With ωB97M-V//ωB97X-D3(BJ), we obtain for gaseous WOCl4(SMe2) (name: tetrachloro(dimethyl sulfide)oxotungsten) a W 5d AO contribution to the excess-electron MO (optimized anion) of 68 %, a Cl 3p AO contribution to the excess-electron MO (optimized anion) of 28 % and a root-mean-square (RMS) radius of the orbital occupied by the extra electron in the geometry-optimized anion of 1.7 Å.

Calculations on gaseous WF2Cl4 (name: tetrachlorodifluorotungsten) with ωB97M-V//ωB97X-D3(BJ) yield a W 5d AO contribution to the excess-electron MO (optimized anion) of 61 %, a Cl 3p AO contribution to the excess-electron MO (optimized anion) of 36 % and a root-mean-square (RMS) radius of the orbital occupied by the extra electron in the geometry-optimized anion of 1.8 Å.

Calculations on gaseous WH2Cl4 (name: tetrachlorodihydridotungsten) with ωB97M-V//ωB97X-D3(BJ) yield a W 5d AO contribution to the excess-electron MO (optimized anion) of 73 %, a Cl 3p AO contribution to the excess-electron MO (optimized anion) of 24 % and a root-mean-square (RMS) radius of the orbital occupied by the extra electron in the geometry-optimized anion of 1.6 Å.

With ωB97M-V//ωB97X-D3(BJ), we obtain for gaseous WO2Cl2 (name: dichlorodioxotungsten) a W 5d AO contribution to the excess-electron MO (optimized anion) of 60 %, a Cl 3p AO contribution to the excess-electron MO (optimized anion) of 18 %, an O 2p AO contribution to the excess-electron MO (optimized anion) of 10 %, a W 6s AO contribution to the excess-electron MO (optimized anion) of 6 %, an excess-electron MO fraction outside the free atoms' occupied AO shells (optimized anion) of 5 % and a root-mean-square (RMS) radius of the orbital occupied by the extra electron in the geometry-optimized anion of 1.7 Å.

With ωB97M-V//ωB97X-D3(BJ), we obtain for gaseous WF5(NEtMe) (name: (ethylmethylamido)pentafluorotungsten) a W 5d AO contribution to the excess-electron MO (optimized anion) of 70 %, a F 2p AO contribution to the excess-electron MO (optimized anion) of 21 %, an excess-electron MO fraction outside the free atoms' occupied AO shells (optimized anion) of 6 % and a root-mean-square (RMS) radius of the orbital occupied by the extra electron in the geometry-optimized anion of 1.4 Å.

Calculations on gaseous W(OMe)4 (name: tetramethoxotungsten) with ωB97M-V//ωB97X-D3(BJ) yield a W 5d AO contribution to the excess-electron MO (optimized anion) of 80 %, an O 2p AO contribution to the excess-electron MO (optimized anion) of 10 % and a root-mean-square (RMS) radius of the orbital occupied by the extra electron in the geometry-optimized anion of 1.4 Å.

With ωB97M-V//ωB97X-D3(BJ), we obtain for gaseous WCl5(C2H4) (name: pentachloro(ethylene)tungsten) a W 5d AO contribution to the excess-electron MO (optimized anion) of 67 %, a Cl 3p AO contribution to the excess-electron MO (optimized anion) of 30 % and a root-mean-square (RMS) radius of the orbital occupied by the extra electron in the geometry-optimized anion of 1.7 Å.

Calculations on gaseous WCp(CO)2 (name: dicarbonyl(cyclopentadienyl)tungsten) with ωB97M-V//ωB97X-D3(BJ) (remark: a ground state's spin is unsure) yield a W 5d AO contribution to the excess-electron MO (optimized anion) of 69 %, a C 2p AO contribution to the excess-electron MO (optimized anion) of 18 %, an O 2p AO contribution to the excess-electron MO (optimized anion) of 11 % and a root-mean-square (RMS) radius of the orbital occupied by the extra electron in the geometry-optimized anion of 1.8 Å.

With ωB97M-V//ωB97X-D3(BJ), we obtain for gaseous WCl2Br3 (name: tribromodichlorotungsten) a W 5d AO contribution to the excess-electron MO (optimized anion) of 66 %, a Br 4p AO contribution to the excess-electron MO (optimized anion) of 19 %, a Cl 3p AO contribution to the excess-electron MO (optimized anion) of 11 % and a root-mean-square (RMS) radius of the orbital occupied by the extra electron in the geometry-optimized anion of 1.8 Å.

With ωB97M-V//ωB97X-D3(BJ), we obtain for gaseous WCl5(OH) (name: pentachloro(hydroxo)tungsten) a W 5d AO contribution to the excess-electron MO (optimized anion) of 63 %, a Cl 3p AO contribution to the excess-electron MO (optimized anion) of 34 % and a root-mean-square (RMS) radius of the orbital occupied by the extra electron in the geometry-optimized anion of 1.8 Å.

Calculations on gaseous WSCl3 (name: trichlorosulfidotungsten) with ωB97M-V//ωB97X-D3(BJ) yield a W 5d AO contribution to the excess-electron MO (optimized anion) of 64 %, a Cl 3p AO contribution to the excess-electron MO (optimized anion) of 19 %, a S 3p AO contribution to the excess-electron MO (optimized anion) of 12 %, an excess-electron MO fraction outside the free atoms' occupied AO shells (optimized anion) of 4 % and a root-mean-square (RMS) radius of the orbital occupied by the extra electron in the geometry-optimized anion of 1.8 Å.

Calculations on gaseous W(OMe)3 (name: trimethoxotungsten) with ωB97M-V//ωB97X-D3(BJ) yield a W 5d AO contribution to the excess-electron MO (optimized anion) of 46 %, a W 6s AO contribution to the excess-electron MO (optimized anion) of 42 %, an excess-electron MO fraction outside the free atoms' occupied AO shells (optimized anion) of 6 % and a root-mean-square (RMS) radius of the orbital occupied by the extra electron in the geometry-optimized anion of 2.2 Å.

With ωB97M-V//ωB97X-D3(BJ), we obtain for gaseous WCp(NO) (name: (cyclopentadienyl)(nitrosyl)tungsten) a W 5d AO contribution to the excess-electron MO (optimized anion) of 30 %, an O 2p AO contribution to the excess-electron MO (optimized anion) of 22 %, a W 6s AO contribution to the excess-electron MO (optimized anion) of 18 %, a N 2p AO contribution to the excess-electron MO (optimized anion) of 12 %, a C 2p AO contribution to the excess-electron MO (optimized anion) of 10 % and an excess-electron MO fraction outside the free atoms' occupied AO shells (optimized anion) of 8 %.

Calculations on gaseous WH2Cl (name: chlorodihydridotungsten) with ωB97M-V//ωB97X-D3(BJ) yield a W 5d AO contribution to the excess-electron MO (optimized anion) of 82 %, a H 1s AO contribution to the excess-electron MO (optimized anion) of 6 %, a Cl 3p AO contribution to the excess-electron MO (optimized anion) of 5 % and a root-mean-square (RMS) radius of the orbital occupied by the extra electron in the geometry-optimized anion of 1.5 Å.

Calculations on gaseous W(tBu)Cl5 (name: (tert-butyl)pentachlorotungsten) with ωB97M-V//ωB97X-D3(BJ) yield a W 5d AO contribution to the excess-electron MO (optimized anion) of 67 %, a Cl 3p AO contribution to the excess-electron MO (optimized anion) of 29 % and a root-mean-square (RMS) radius of the orbital occupied by the extra electron in the geometry-optimized anion of 1.7 Å.

Calculations on gaseous WF5(NCO) (name: pentafluoro(isocyanato)tungsten) with ωB97M-V//ωB97X-D3(BJ) yield a W 5d AO contribution to the excess-electron MO (optimized anion) of 64 %, a F 2p AO contribution to the excess-electron MO (optimized anion) of 20 %, an excess-electron MO fraction outside the free atoms' occupied AO shells (optimized anion) of 5 % and a root-mean-square (RMS) radius of the orbital occupied by the extra electron in the geometry-optimized anion of 1.6 Å.

Calculations on gaseous WF5(SMe) (name: pentafluoro(methanethiolato)tungsten) with ωB97M-V//ωB97X-D3(BJ) yield a W 5d AO contribution to the excess-electron MO (optimized anion) of 68 %, a F 2p AO contribution to the excess-electron MO (optimized anion) of 22 %, an excess-electron MO fraction outside the free atoms' occupied AO shells (optimized anion) of 6 % and a root-mean-square (RMS) radius of the orbital occupied by the extra electron in the geometry-optimized anion of 1.5 Å.

With ωB97M-V//ωB97X-D3(BJ), we obtain for gaseous WOS (name: oxosulfidotungsten) a W 5d AO contribution to the excess-electron MO (optimized anion) of 52 %, a S 3p AO contribution to the excess-electron MO (optimized anion) of 15 %, a W 6s AO contribution to the excess-electron MO (optimized anion) of 14 %, an O 2p AO contribution to the excess-electron MO (optimized anion) of 7 %, an excess-electron MO fraction outside the free atoms' occupied AO shells (optimized anion) of 12 % and a root-mean-square (RMS) radius of the orbital occupied by the extra electron in the geometry-optimized anion of 1.7 Å.

With ωB97M-V//ωB97X-D3(BJ), we obtain for gaseous WO2I (name: iododioxotungsten) (remark: spin-contaminated) a W 5d AO contribution to the excess-electron MO (optimized anion) of 64 %, a W 6s AO contribution to the excess-electron MO (optimized anion) of 29 %, an O 2p AO contribution to the excess-electron MO (optimized anion) of 5 % and a root-mean-square (RMS) radius of the orbital occupied by the extra electron in the geometry-optimized anion of 1.6 Å.

Calculations on gaseous W(CF3)F5 (name: pentafluoro(trifluoromethyl)tungsten) with ωB97M-V//ωB97X-D3(BJ) yield a W 5d AO contribution to the excess-electron MO (optimized anion) of 69 %, a F 2p AO contribution to the excess-electron MO (optimized anion) of 25 %, an excess-electron MO fraction outside the free atoms' occupied AO shells (optimized anion) of 6 % and a root-mean-square (RMS) radius of the orbital occupied by the extra electron in the geometry-optimized anion of 1.4 Å.

Calculations on gaseous WHF3 (name: trifluorohydridotungsten) with ωB97M-V//ωB97X-D3(BJ) (remark: a ground state's spin is unsure) yield a W 5d AO contribution to the excess-electron MO (optimized anion) of 70 %, a W 6s AO contribution to the excess-electron MO (optimized anion) of 29 % and a root-mean-square (RMS) radius of the orbital occupied by the extra electron in the geometry-optimized anion of 1.5 Å.

Calculations on gaseous W(NtBu)(NMe2)2 (name: (tert-butylimido)bis(dimethylamido)tungsten) with ωB97M-V//ωB97X-D3(BJ) yield a W 5d AO contribution to the excess-electron MO (optimized anion) of 59 %, a W 6s AO contribution to the excess-electron MO (optimized anion) of 34 % and a root-mean-square (RMS) radius of the orbital occupied by the extra electron in the geometry-optimized anion of 1.9 Å.